Calculated properties

bare Mo(110), surface Mo atom (bonded to 10 Mo, and to 2 O of the adsorbate; 0.2 Å above the adsorbate-free surface's top heavy atom) beside intact adsorbed Ru(acac)3, coverage 0.65 per nm² by r2SCAN on r2SCAN+rVV10 geometries (remark: partly dissociated, with a bond stretched by over 18%; at best metastable, as a reacted form is lower) -> net Bader charge of the molybdenum atom in the ground state 0.29 e, q_Bader(Mo) with the core hole (hole charge included) -0.12 e